Calculated properties

the (010) TiMnSb surface [Pnma] (5.7 Å film) was studied in DFT (PBEsol) (remark: doubtful), where its DOS within ~0.2 eV of E_F equals 0.782 states/eV per atom, its spin polarization near the Fermi level equals -0.76 % and its largest atomic spin magnetic moment equals 3.086 μB.